First-principles data

Q: What does LDA give for Pt [Im-3m] (remark: doubtful: it includes the strain energy of another functional's geometry)?
A: The structural energy difference ΔE relative to the fcc phase is 121.5 meV per atom.

Task: estimate the PBE result for hcp Pb (remark: doubtful).
Answer: structural energy difference ΔE relative to the fcc phase 0.76 meV per atom

Task: estimate the LDA result for hcp Ir [P6<sub>3</sub>/mmc] (remark: doubtful: it includes the strain energy of another functional's geometry).
Answer: structural energy difference ΔE relative to the fcc phase 78.85 meV per atom

Task: estimate the PW91 result for hexagonal close-packed Pd (remark: doubtful).
Answer: structural energy difference ΔE relative to the fcc phase 28.63 meV per atom

Q: What does PBEsol give for 4H-Ag [P6<sub>3</sub>/mmc] (starting from the P63/mmc structure) (remark: doubtful: it includes the strain energy of another functional's geometry)?
A: The structural energy difference ΔE relative to the fcc phase is 4.45 meV per atom.

Q: What does PBE give for hexagonal close-packed Ca (relaxed from hcp) (remark: doubtful: it includes the strain energy of another functional's geometry)?
A: The structural energy difference ΔE relative to the fcc phase is -0.76 meV per atom.

Task: estimate the EAM (force field) result for Al [P6/mmm].
Answer: structural energy difference ΔE relative to the fcc phase 128.4 meV per atom

Q: What does EAM (force field) give for bcc Cu?
A: The structural energy difference ΔE relative to the fcc phase is 28.36 meV per atom.

Q: What does PBE+D3(BJ)+SOC give for Au [I4/mmm] (remark: doubtful: it includes the strain energy of another functional's geometry)?
A: The structural energy difference ΔE relative to the fcc phase is 16.89 meV per atom.

Q: What does MACE-MPA-0 (machine-learned potential) give for Ni [P6/mmm]?
A: The structural energy difference ΔE relative to the fcc phase is 106.7 meV per atom.

Task: estimate the r2SCAN result for Th [Fm-3m] (started as I4/mmm) (remark: doubtful).
Answer: structural energy difference ΔE relative to the fcc phase -12.69 meV per atom

Q: What does r2SCAN give for body-centered cubic Nb (remark: doubtful: it includes the strain energy of another functional's geometry)?
A: The structural energy difference ΔE relative to the fcc phase is -325.6 meV per atom.

Q: What does spline MEAM (force field) give for hexagonal close-packed Mo?
A: The structural energy difference ΔE relative to the fcc phase is 23.05 meV per atom.